* γ′-WCo3: r2SCAN net magnetic moment 0.26 μB per atom
* LiFe(SO4)2 (space group P21, #4): r²SCAN+U net magnetic moment 0.00 μB per atom
* Nb2AuZn (space group P21/m, #11): r2SCAN net magnetic moment 0.00 μB per atom
* CsBaFe2Cl8 (space group C2/m, #12): r²SCAN+U+rVV10 net magnetic moment 0.75 μB per atom
* ZrFe4Al8 (space group I4/mmm, #139): r2SCAN net magnetic moment 0.49 μB per atom
* VMoO2 (space group Pc): r²SCAN+U net magnetic moment 0.00 μB per atom
* RbCuPS4 (space group I4/mcm): r²SCAN+rVV10 net magnetic moment 0.00 μB per atom
* CuTa2F12 (space group P-1, #2): r²SCAN+rVV10 net magnetic moment 0.07 μB per atom
* AgNb2O6 (space group P21/c, #14): r2SCAN net magnetic moment 0.00 μB per atom
* RbNiU2S4 (space group Cmcm, #63): r2SCAN net magnetic moment 0.62 μB per atom
* Ce4GaSbS9 (space group Aea2, #41): r2SCAN net magnetic moment 0.27 μB per atom
* V12ZnAl3 (space group Pmmm): r2SCAN net magnetic moment 0.48 μB per atom